Simulation summary

Crystal & Case & Method & Remark & Result \\
\hline
the aqueous equilibrium [Pd(OH)5(H2O)]⁻ ⇌ [Pd(OH)6]²⁻ + H⁺ & - & ωB97M-V/SMD//B3LYP-D4 with 12 explicit outer waters plus a DLPNO-CCSD(T) correction found without them & the same calculation in ωB97M-V/SMD missed its lab check; the method's mean absolute error on like measurements is 1.9 log units & acid ionization constant (pK_a) at 25 °C 8.8 \\
the aqueous equilibrium [Ta(O2)(OH)3(H2O)2] ⇌ [Ta(O2)(OH)4(H2O)]⁻ + H⁺ & ligand, in any protonation state: peroxide & ωB97M-V/SMD//B3LYP-D4 with 12 explicit outer waters & this method missed its lab check; the method's mean absolute error on like measurements is 1.6 log units & acid ionization constant (pK_a) at 25 °C 4.0; standard reaction Gibbs energy at 25 °C 22.8 kJ mol⁻¹ \\
aqueous acid–base equilibrium [Au(OH)(H2O)] ⇌ H⁺ + [Au(OH)2]⁻ & - & ωB97M-V/SMD//B3LYP-D4 with 12 explicit outer waters plus a DLPNO-CCSD(T) correction found without them & the same calculation in ωB97M-V/SMD missed its lab check; the method's mean absolute error on like measurements is 1.9 log units & acid ionization constant (pK_a) at 25 °C 8.8 \\
aqueous acid–base equilibrium [GeCl2(OH)2(H2O)] ⇌ H⁺ + [GeCl2(OH)3]⁻ & - & LC-ωPBE-D3(BJ)/SMD//B3LYP-D4 with no outer waters and a literature proton hydration energy & the same calculation in ωB97M-V/SMD missed its lab check; the method's mean absolute error on like measurements is 4.1 log units & acid ionization constant (pK_a) at 25 °C -1.4 \\